crystal & symmetry & system & method & remark & result \\
\hline
hafnon (HfSiO$_{4}$) & - & H at an interstitial site complexed with a Ti-on-Hf substitution, charge 0, C1 symmetry, local vibrational mode: the 3rd highest of 3, a bend or wag of H across its bond to O, in a phonon gap & r2SCAN & its lab check passed, but had no case like this & harmonic wavenumber 741 cm-1 \\
corundum (Al$_{2}$O$_{3}$) & - & Pt-on-Al substitution, charge -2, spin 1/2, about C1 symmetry, nucleus: O with 4 Al at 1.86 to 2.01 Å, 2.9 Å from the atom with the most spin & r²SCAN on HSE06 geometries & this charge is never the stable one & quadrupole coupling eQVzz/h of ¹⁷O 2.25 MHz; net spin on the atom (in its Voronoi cell) 0.031 electrons \\
the aqueous cleavage of the Si-N bond of Si(NH2)3-N(SiH3)2 (a cluster model of silicon nitride) by H2O2 (keeping its O-O bond) & - & 3 further explicit waters, etchant at 1 mol/L, associative path & LC-ωPBE-D3(BJ)/SMD//B3LYP-D4 & this method missed its lab check & Gibbs energy of the third intermediate relative to the separated reactants (adduct, 25 °C) -20.9 kJ/mol; Gibbs energy of the product complex relative to the separated reactants (25 °C) -20.0 kJ/mol \\
reaction Al(CH$_{3}$CH(CH$_{2}$)CH$_{3}$)2(Cp)* → Al(CH$_{3}$CH(CH$_{2}$)CH$_{3}$)(Cp)* + CH$_{3}$CH(CH$_{2}$)CH$_{3}$* on Al-terminated RuAl(100) & - & - & harmonic transition-state theory on optB88-vdW//rev-vdW-DF2 & the same calculation in rev-vdW-DF2 missed its lab check on barriers; an adsorbate's ring lies on the surface, and has nearly left its metal & log10 of the forward rate constant in s⁻¹ (200 °C) 5.2; log10 of the forward rate constant in s⁻¹ (300 °C) 6.5; log10 of the forward rate constant in s⁻¹ (400 °C) 7.5 \\
W(110) surface reaction step WO$_{2}$Cl$_{2}$(s) + AlH$_{2}$(s) → AlH$_{2}$Cl(s) + WO$_{2}$Cl(s), with (s) denoting an adsorbed surface species & - & - & harmonic transition-state theory on RPBE//rev-vdW-DF2 & a pose with a barely broken bond is lower; an earlier saddle may be higher & log10 of the forward rate constant in s⁻¹ (200 °C, per site at unit coverages) 12.0; log10 of the forward rate constant in s⁻¹ (300 °C, per site at unit coverages) 12.0; log10 of the forward rate constant in s⁻¹ (400 °C, per site at unit coverages) 12.0 \\
P-4m2 InAlP$_{2}$ with 3.4×10²⁰ Mg atoms/cm³ occupying 3.12% of the In positions & - & chemically ordered alloy, periodic neutral impurities, r2SCAN lattice of the undoped host, spin-orbit coupling neglected & r2SCAN & not checked against measurements & Fermi level below the valence band edge 0.140 eV; Fermi level below the conduction band edge 2.062 eV \\
NH$_{2}$NH adsorbed on the Ru(0001) surface precovered with 11.8 × 10^14 F atoms/cm² & - & simulation cell of 1.02 nm² in the surface plane & RPBE//rev-vdW-DF2 & the same calculation in rev-vdW-DF2 missed its lab check on clean surfaces & formation energy (against NH3(g) and H2(g)) 1.37 eV; change in adsorption energy from the clean surface (positive if weaker) 0.28 eV \\
CuAu & P4/mmm & cleavage on the (100) plane, L10 structure, cut between atomic planes 2.01 Å apart, with Cu and Au outermost on both sides & r²SCAN+rVV10 on r²SCAN geometries & not checked against measurements & relaxed work of separation (both faces together, in the 1×1 cell) 3.17 J/m²; rigid work of separation (both faces together, unrelaxed) 3.22 J/m²; peak traction (in rigid separation, estimated at r2SCAN's peak opening) 20.3 GPa \\
α-cristobalite SiO2(101) with 4.9 single silanols per nm² & - & band of the C-C stretch of CH3 bonded to C (one mode per cell) at the reacting site after the step O-SiMe3* + ZnEt2 → O-ZnEt* + SiMe3Et (earlier: SiMe3(NMe2) binds at O-H and loses NMe2 as HNMe2), 1.6 nm² cell & r²SCAN+rVV10 & the product may have lower forms & mean length of the stretching bonds 1.534 Å; Cartesian force constant between the bond's two atoms (along the bond) 17.6 eV/Å²; share of the named motion in the band 69 % \\
ferroelectric orthorhombic HfO$_{2}$ & - & Zr-on-Hf substitution complexed with a Ti-on-Hf substitution, charge -1, spin 1/2, about C1 symmetry, nucleus: Zr with 7 O at 2.04 to 2.30 Å, part of the defect, 3.73 Å from the atom with the most spin & DD-PBE0 on HSE06 geometries & hardly checked against measurements for such a metal; the electron may be partly the host's own; the isotropic part lacks core polarization & axial ⁹¹Zr hyperfine coupling b (A∥ = a + 2b) -0.20 MHz \\
clean (010)-oriented NiSi surface (Pnma convention, b shorter than a and c) & - & C atom (bonded to O and Cr, and to Si and Ni of the surface) of intact adsorbed Cr(CO)6, coverage 0.89 × 10¹⁴ cm⁻² & r²SCAN ΔSCF on r²SCAN+rVV10 geometries & its lab check passed, but had no case like this; the thin slab distorts; the surface is metastable, as it has a lower form; at best metastable, as a reacted form is lower & core-level C 1s binding energy (from the Fermi level, calibrated to one measured line) 284.35 eV \\
amorphous Ga-Zn-O with Ga:Zn = 2:1 & - & O atom (neighbours Ga at 1.84 Å (which has 4 O), Ga at 1.87 Å (4 O), Ga at 1.88 Å (4 O)), defect-free quenched configuration #1, spectral broadening 1 eV, measured ZnO peak used as the energy calibration standard & r²SCAN with half a core hole & not checked against measurements; a learned potential made the glass & peak cross-section of the O K-edge absorption (1st of 3 peaks) 1.14 Mb; peak cross-section of the O K-edge absorption (2nd of 3 peaks) 1.51 Mb; peak cross-section of the O K-edge absorption (3rd of 3 peaks) 0.54 Mb \\
HfF$_{4}$(100) & - & ligand transfer F* + Zn(C2H5)2 → C2H5* + ZnF(C2H5), which hands C2H5 to a top Hf atom (originally bonded to 6 F), lateral cell area of 1.52 nm² & r²SCAN+rVV10 & not checked against measurements & adsorption energy before reaction (negative if bound) -0.88 eV; reaction energy (from the separated reactants to the separated products) 0.86 eV; reaction energy (from the separated reactants to the adsorbed products, before desorption) -1.15 eV; desorption energy of the gaseous product 2.01 eV \\
tetragonal rutile SnO$_{2}$ & - & vacancy on the Sn sublattice complexed with a Nb-on-Sn substitution, charge -2, spin 1/2, about C1 symmetry, nucleus: O with 3 Sn at 2.07 to 2.08 Å, 2.62 Å from the atom with the most spin & HSE06 & - & principal ¹⁷O hyperfine value (smallest in size) -0.78 MHz; principal ¹⁷O hyperfine value (middle in size) -1.50 MHz; principal ¹⁷O hyperfine value (largest in size) -37.0 MHz; core-polarization part of the isotropic ¹⁷O hyperfine coupling 9.75 MHz \\
ScF3(100) at its sixfold site & - & reaction ScBr* + 2 F* → Sc vacancy + ScF2Br(g) at a top Sc atom (originally bonded to 6 F), 1.62 nm² cell & RPBE//r²SCAN+rVV10 & not checked against measurements; includes a rearrangement of the surface; the vacancy's form may be peculiar to r2SCAN+rVV10 & desorption energy of the etch product 4.02 eV \\
AlN(10-10), with one NH2 on each top Al and one H on each top N & - & band of the antisymmetric N-H stretch of hydrogen-bonded NH2 bonded to Al (one mode per cell) at the reacting site before the step N-H* + N-Hf(NH2)3* → (N)2Hf(NH2)2* + NH3 (earlier: HfCl4 binds at N-H and loses Cl as HCl, then NH3 replaces the grafted group's Cl with NH2, releasing HCl (three times)), 0.9 nm² cell & r²SCAN+rVV10 & not checked against measurements & infrared intensity (per cell, field normal to the surface) 0.2 km/mol \\
adsorbate-free cubic-phase TaN(100) with structural distortion & - & surface Ta atom (bonded to 5 N, and to Cl and Mo of the adsorbate; 0.5 Å below the adsorbate-free surface's top heavy atom; one of 2 alike) beside reacted MoOCl4 (split into Cl4Mo (on N and Ta) and O (on Ta)), coverage 0.65 × 10¹⁴ cm⁻² & RPBE ΔSCF on r²SCAN+rVV10 geometries & its lab check passed, but had no case like this; the thin slab distorts; the surface is metastable, as it has a lower form; the slab is probably too thin, so it may be 0.4 eV off; its calibration, in a metal, may not carry over; other products may be lower & core-level Ta 4f7/2 binding energy (from the Fermi level, calibrated to one measured line) 23.94 eV \\
clean Al(111) surface & - & surface Al atom (bonded to 9 Al, and to 2 O of the adsorbate; 0.1 Å above the adsorbate-free surface's top heavy atom) beside the adsorbed product of the step O2 → O* + O* (O2 dissociates at its O-O bond), coverage 0.91 × 10¹⁴ cm⁻² & RPBE ΔSCF on r²SCAN+rVV10 geometries & its lab check passed, but had no case like this; the product may have lower forms & core-level Al 2p3/2 binding energy (from the Fermi level, calibrated to one measured line) 73.56 eV; core-level Al 2p3/2 binding-energy shift (relative to the substrate's own line) 0.92 eV \\
glassy TiSi$_{2}$O$_{6}$ & - & reaction Si-O + NH3 → Si-NH2 + H-O of one molecule with one Si-O bond, reactant geometry with the molecule by one typical bond, r(Si–O) = 1.61 Å, θ(Si–O–Si) = 134°, CN(attacked Si) = 4 O, CN(leaving O) = 2 Si & r²SCAN+rVV10 & a learned potential made the glass; other bonds change too & distance from the attacked Si to the leaving O 1.62 Å; distance from the attacked Si to the molecule's N 3.34 Å; distance from the molecule's N to the transferred H 1.03 Å; distance from the leaving O to the transferred H 3.97 Å \\
O diffusion along the coincidence interface of Cu(001) with TiN(001) & - & matched at 13:9 surface cells, rotated by 33.7°, TiN strained by 1.5% and 1.5% & RPBE & the same calculation in r2SCAN missed its lab check; an idealized interface & activation energy including any defect formation (along [110]) 0.90 eV; activation energy including any defect formation (along [-110]) 0.90 eV; activation energy in the easiest direction minus the bulk's 0.44 eV; activation energy in the easiest direction minus the bulk's, plus the segregation energy -1.50 eV \\
amorphous In-Ga-O with In:Ga = 2:1 & - & Ga atom (bonded to 4 O and 1 H; to 5 O without the defect; 1.77 Å from the defect) at an O vacancy holding two H (charge +2; as one H on metal and a hydroxyl; the missing O was bonded to 1 In and 2 Ga; nearest metals Ga at 1.8 Å, Ga at 2.0 Å, In at 2.6 Å, In at 3.3 Å and In at 3.3 Å) & HSE06 on r²SCAN geometries & such values missed their lab check; a learned potential made the glass; includes a lasting rearrangement of the glass & quadrupole coupling C_Q of ⁷¹Ga 12.8 MHz \\
antipolar Pbca Hf$_{0.5}$Zr$_{0.5}$O$_{2}$ (001) slab in vacuum (6 cation layers) & - & indexed using lattice parameters 10.0, 5.2 and 5.1 Å, Hf planes alternating with Zr planes, 2 exchange(s) of type O → 2 F per 53 Å² on each of the two surfaces & r²SCAN+rVV10 & not checked against measurements; the k-mesh can miss a band edge & electron affinity (from the bulk band edge, mean of both faces) 3.93 eV \\
reaction hfac* + HI* → Hhfac* + I* on Cu(111) & - & Hhfac: hexafluoroacetylacetone (enol), hfac: hexafluoroacetylacetonate & harmonic transition-state theory on r²SCAN+rVV10//rev-vdW-DF2 & the same calculation in rev-vdW-DF2 missed its lab check on barriers; the path may rise further; only an estimate, as no saddle converged & log10 of the forward rate constant in s⁻¹ (200 °C, per site at unit coverages) 12.0; log10 of the forward rate constant in s⁻¹ (300 °C, per site at unit coverages) 12.1; log10 of the forward rate constant in s⁻¹ (400 °C, per site at unit coverages) 12.2; log10 of the backward rate constant in s⁻¹ (300 °C, per site at unit coverages) 2.4 \\
OH/NH-terminated β-Si$_{3}$N$_{4}$(0001) with 6.0 OH nm⁻² and 6.0 NH nm⁻² & - & Zr atom (in C11H24N3Zr; bonded to 3 N and 5 C, and to O of the surface) of reacted ZrCp(NMe2)3 (turned into C11H24N3Zr (with H from the slab, on O)), coverage 0.67 × 10¹⁴ cm⁻² & PBEsol ΔSCF on r²SCAN+rVV10 geometries & its lab check passed, but had no case like this; the surface is metastable, as it has a lower form; its calibration, in a metal, may not carry over; other products may be lower; less sure for a transition metal in a compound & core-level Zr 3d5/2 binding energy (from the vacuum level of the adsorbate-free surface, calibrated to one measured line) 185.76 eV \\
Si-site C complexed with H in the vicinity of the Si(001)–Si$_{4}$O$_{5}$N$_{2}$ interface & - & in the silicon, 3.5 Å away from interface 1 & HSE06 & one site in one model; shallow levels aren't counted & stable charge with the Fermi level at the VBM of Si 1 e; stable charge with the Fermi level at the CBM of Si -1 e \\
reaction Rh(CH2CHCHCH2)(Cp)* → Rh(Cp)* + CH2CHCHCH2* on Rh(211) precovered with 7.9 NH per nm² & - & simulation cell of 1.78 nm² in the surface plane & r²SCAN+rVV10//rev-vdW-DF2 & the same calculation in rev-vdW-DF2 missed its lab check on clean surfaces' barriers; the slab's lower magnetic state isn't used & activation barrier from the adsorbed reactant 0.42 eV; energy of the transition state relative to the gas-phase reactant -0.76 eV \\
4H-SiC & - & Mg-on-Si substitution complexed with antisite C on the Si sublattice, on two quasi-cubic Si lattice sites, total spin moment 1 μB in the -1 charge state and 0 μB in the -2 charge state & HISS & such values missed their lab check & vertical emission energy if radiative (electron capture at charge -1) 1.30 eV; vertical photoionization energy (electron release from charge -2) 2.31 eV; vertical emission energy if radiative (hole capture at charge -2) 1.37 eV; vertical photoionization energy (hole release from charge -1) 2.38 eV \\
gaseous CHCl & - & name: chloromethylene & binary-encounter-Bethe (BEB) theory on G0W0 levels//ωB97X-D3(BJ) & not checked against measurements; a ground state's spin is unsure & total electron-impact ionization cross section at 70 eV 5.79 Å²; total electron-impact ionization cross section at 100 eV 5.57 Å²; total electron-impact ionization cross section at 200 eV 4.33 Å²; total electron-impact ionization cross section at 500 eV 2.49 Å²; total electron-impact ionization cross section at 1000 eV 1.50 Å² \\
C$_{2}$H$_{2}$* → 2 CH* step on the Al/Co-terminated CoAl(110) surface at a precoverage of 4.4 AlCl per nm² & - & simulation cell of 0.91 nm² in the surface plane & harmonic transition-state theory on r²SCAN+rVV10//rev-vdW-DF2 & the same calculation in rev-vdW-DF2 missed its lab check on clean surfaces' barriers; the barrier may be too high, as the path starts above the reactants' lowest state; any barrier to entering the layer is left out; the slab's lower magnetic state isn't used & log10 of the reaction probability per collision from the gas (300 °C, if the layer doesn't block it) 0.0 \\
a-InGaZnO (In:Ga:Zn = 1:1:2) & - & O atom (neighbours Zn at 1.96 Å (which has 3 O), Ga at 2.03 Å (3 O), In at 2.13 Å (5 O), Zn at 2.19 Å (4 O); 2.96 Å from the defect) at an O vacancy (charge 0; the missing O was bonded to 2 In, 1 Ga and 1 Zn; nearest metals Ga at 1.6 Å, In at 1.9 Å, Zn at 2.3 Å, In at 2.7 Å and Ga at 3.0 Å), broadening = 1 eV, energy calibrated to expt. ZnO peak & r²SCAN with half a core hole & such values missed their lab check; a learned potential made the glass; includes a lasting rearrangement of the glass & onset of the O K-edge absorption (where the cross-section reaches 0.25 Mb) 531.31 eV; centroid of the O K-edge absorption (over 528 to 548 eV) 538.37 eV; peak energy of the O K-edge absorption (1st of 2 peaks) 532.9 eV; peak energy of the O K-edge absorption (2nd of 2 peaks) 536.5 eV \\
amorphous Ga-Zn-O with Ga:Zn = 5:1 & - & Zn atom (neighbours O at 1.96, 1.98, 2.01 and 2.03 Å; nearest metal Zn at 3.06 Å; 2.44 Å from the defect) at interstitial H (charge 0; as unbonded H; nearest metals Zn at 2.4 Å, Ga at 2.6 Å, Ga at 2.7 Å, Ga at 2.7 Å and Ga at 2.8 Å) & HSE06 on r²SCAN geometries & a learned potential made the glass; this form is never the stable one in HSE06 & net s spin on the atom (in its PAW sphere) -0.003 electrons; net p spin on the atom (in its PAW sphere) -0.003 electrons; net d spin on the atom (in its PAW sphere) 0.002 electrons \\
clean Ir(111) surface & - & C atom (in C2H5Ga; bonded to 3 H and C) of reacted GaEt3 (split into C2H5Ga (on Ir) and 2 × C2H5 (on Ir)), coverage 0.98 × 10¹⁴ cm⁻² & r²SCAN+rVV10 & other products may be lower & bond length C-H 1.09 Å; bond length C-C 1.53 Å; height above the adsorbate-free surface's top heavy atom 4.2 Å \\